Simulation summary

Crystal & Case & Method & Remark & Segregation energy from a substitutional site in bulk Mo (negative if bound) [eV] \\
\hline
Pt at the Σ9 (221)[1-10] symmetric tilt grain boundary in bcc Mo & substituting for Mo 1.1 Å from the boundary plane, one solute atom per 0.89 nm² & r²SCAN & this method missed its lab check & -1.03 \\